| formula | system | functional | RPA adsorption energy of H [eV] |
|---|---|---|---|
| B2 BePd(110) surface | sites: 1 | RPA, on RPBE's structures | -0.45 |